DFT results

When a C atom (in CH3; bonded to 3 H, and to 3 Co of the surface) of reacted AlHMe2 (split into CH3Al (on Co), H (on Co) and CH3 (on Co)) on bare Co(0001) surface (1.19 nm⁻² coverage) is calculated with r²SCAN+rVV10 (remark: other products may be lower), the d(C–H) is 1.11 Å, the carbon–cobalt bond distance to the surface is 2.16 Å and the height along the surface normal, measured from the adsorbate-free slab's topmost heavy atom is 1.7 Å.